First-principles data

Formula, Space group, System, Method, Remark, Result
CuAl2 (copper dialuminide), I4/mcm, "H atoms dispersed at random in the lattice interstices, 6.2 for every 100 atomic sites of the perfect crystal", LDA on PBEsol geometries, -, density of states at the Fermi level 0.30 states/(eV atom)
pseudomorphic Rh overlayer on Ag(100), -, -, r²SCAN+rVV10, this method missed its lab check on wetting, "energy per atom to add monolayer 1 from the unstrained bulk metal (negative if it wets) 1.32 eV; energy per atom to add monolayer 2 from the unstrained bulk metal -0.12 eV; energy per atom to add monolayer 3 from the unstrained bulk metal 0.23 eV; change in surface energy from the first monolayer, against the bulk metal 2.54 J/m²; binding energy per atom of the first monolayer against free atoms (positive if bound) 4.47 eV; energy per atom to bury the first monolayer under the substrate's top layer -0.58 eV"
"post-reactive complex for HfF4 + Si2H6 → HfHF3 + SiH3SiH2F (ligand exchange, gas phase)", -, S = 0, PBE0-D3(BJ)//ωB97X-D3(BJ), not checked against measurements, enthalpy at 298 K relative to the separated reactants 60.9 kJ/mol
amorphous InGaZnO4, -, "O atom (bonded to 2 Ga and 1 Zn; 3.91 Å from the defect) at an O vacancy (charge +2; the missing O was bonded to 2 Ga and 1 Zn; nearest metals Zn at 1.9 Å, Ga at 2.1 Å, Ga at 2.7 Å, In at 3.6 Å and Ga at 3.8 Å)", HSE06 on r²SCAN geometries, such values missed their lab check; a learned potential made the glass; includes a lasting rearrangement of the glass, quadrupole coupling C_Q of ¹⁷O 4.80 MHz